DFT results

Q: What does r2SCAN+rVV10 give for CsKGeSe2S (space group No. 12)?
A: The conduction-band effective mass at 15° from [101] is 0.85 m_0, the effective electron mass in the b direction is 1.1 m_0 and the conduction-band effective mass at 8° from [10−1] is 2.2 m_0.